Simulation summary

[SevenNet-0 (machine-learned potential)] intermetallic CrFe4Rh [F-43m], +0.75% equibiaxial strain in (001): strain energy per atom = 0.949 meV atom⁻¹, average in-plane stress (tensile positive) = 1.767 GPa
[r2SCAN meta-GGA] Hg2Mg5S4Se3 [R3m], +1.5% biaxial strain in the (11-20) plane: strain energy per atom = 2.785 meV atom⁻¹, average in-plane stress (tensile positive) = 1.228 GPa
[r2SCAN meta-GGA] CdHgSSe [P3m1], -1.6% equibiaxial strain in (0001): strain energy per atom = 4.045 meV atom⁻¹, average in-plane stress (tensile positive) = -1.395 GPa
[PET-OMat-S (machine-learned potential)] HfFe6Ge6 [P6/mmm], -2.4% biaxial strain in the (10-10) plane: strain energy per atom = 11.96 meV atom⁻¹, average in-plane stress (tensile positive) = -6.107 GPa
[MACE-MPA-0 (machine-learned potential)] Mn3P [Cmcm], -1.6% uniaxial strain along [010]: strain energy per atom = 2.164 meV atom⁻¹, uniaxial stress σ (positive in tension) = -3.755 GPa
[PET-OMat-S (machine-learned potential)] intermetallic Nb5MoCo4 [P4/mmm], -1.5% equibiaxial strain in (001) (remark: doubtful: it relaxed to a cell whose proportions differ from the given one's by over 8%): strain energy per atom = 4.494 meV atom⁻¹, average in-plane stress (tensile positive) = -3.175 GPa
[r²SCAN+SOC] zirconium platinum silicide (ZrPtSi) [Pnma], +1.2% uniaxial deformation along [100]: strain energy per atom = 1.664 meV atom⁻¹, uniaxial stress σ (positive in tension) = 2.714 GPa
[DFT (PBEsol)] Cd6S2SeTe3 [P3m1], -0.8% biaxial strain in the (10-10) plane: strain energy per atom = 0.889 meV atom⁻¹, average in-plane stress (tensile positive) = -0.539 GPa
[r²SCAN+D3(BJ)] WMoSSe2Te [P3m1], +2% biaxial strain in the (0001) plane: strain energy per atom = 10.83 meV atom⁻¹, average in-plane stress (tensile positive) = 4.082 GPa
[MACE-MPA-0 (machine-learned potential)] intermetallic Sc4PdNi3 [R-3m], -3% equibiaxial strain in (0001): strain energy per atom = 15.16 meV atom⁻¹, average in-plane stress (tensile positive) = -4.990 GPa
[PET-OMat-S (machine-learned potential)] Ti4Ni4GeSi3 [Pm], -0.5% uniaxial strain along [100]: strain energy per atom = 0.189 meV atom⁻¹, uniaxial stress σ (positive in tension) = -0.904 GPa
[r²SCAN+rVV10] NbWSe2Te2 [P3m1], +0.5% biaxial strain in the (0001) plane: strain energy per atom = 0.568 meV atom⁻¹, average in-plane stress (tensile positive) = 0.848 GPa
[MEAM (force field)] Ti [R-3m], +0.8% uniaxial deformation along [1-100]: strain energy per atom = 0.433 meV atom⁻¹, uniaxial stress σ (positive in tension) = 0.985 GPa
[optPBE-vdW] SrAg2SnS3Se [P1], -0.75% uniaxial deformation along [010]: strain energy per atom = 0.148 meV atom⁻¹, uniaxial stress σ (positive in tension) = -0.206 GPa
[PET-MAD-S 1.6 (machine-learned potential)] yttrium scandium indium nitride (Y6ScInN8) [P2/m], -0.5% equibiaxial strain in (100): strain energy per atom = 0.709 meV atom⁻¹, average in-plane stress (tensile positive) = -1.640 GPa
[rigid-ion Morse (force field)] Ba2SrTi3O9 [Amm2], -4.5% biaxial strain in the (010) plane, other dimensions held (remark: doubtful): strain energy per atom = 72.72 meV atom⁻¹, average in-plane stress (tensile positive) = -23.06 GPa
[rigid-ion Morse (force field)] brookite TiO2, +3.6% shear deformation between [001] and [100]: strain energy per atom = 5.068 meV atom⁻¹, shear stress component = 4.155 GPa
[PET-OMat-S (machine-learned potential)] TiSn3S6Se2 [C2], -1.6% equibiaxial strain in (100): strain energy per atom = 2.371 meV atom⁻¹, average in-plane stress (tensile positive) = -0.987 GPa
[PET-OMAD-S (machine-learned potential)] K2TaNbO6 [Cm], +2% uniaxial strain along [001], other dimensions held (remark: doubtful): strain energy per atom = 2.789 meV atom⁻¹, uniaxial stress σ (positive in tension) = 3.083 GPa
[PET-OMat-S+D3(BJ) (machine-learned potential)] Mo2SSe3 [P3m1], +1.5% equibiaxial strain in (0001): strain energy per atom = 5.877 meV atom⁻¹, average in-plane stress (tensile positive) = 3.233 GPa
[PET-OMat-S (machine-learned potential)] Mn2IrCo2PdGa2 [P-4m2], +1.2% equibiaxial strain in (001): strain energy per atom = 2.088 meV atom⁻¹, average in-plane stress (tensile positive) = 2.165 GPa
[MACE-MPA-0 (machine-learned potential)] SiO2 [P2_12_12_1], -1% equibiaxial strain in (001): strain energy per atom = 0.456 meV atom⁻¹, average in-plane stress (tensile positive) = -0.473 GPa
[PET-MAD-S 1.6+D3(BJ) (machine-learned potential)] Mg2CdZnTe4 [I-42m], -2% biaxial strain in the (001) plane: strain energy per atom = 3.542 meV atom⁻¹, average in-plane stress (tensile positive) = -0.876 GPa
[DFT (PBEsol)] Ba2HfOS3 [Immm], -0.5% equibiaxial strain in (001): strain energy per atom = 0.834 meV atom⁻¹, average in-plane stress (tensile positive) = -1.055 GPa